Task: estimate the r²SCAN result for monoclinic ordered Ba0.5Sr0.5Ag2Pd in C2/m (2 + 2 superlattice).
Answer: mean distance from Ba to its 13 nearest neighbours 3.433 Å and mean distance from Sr to its 13 nearest neighbours 3.348 Å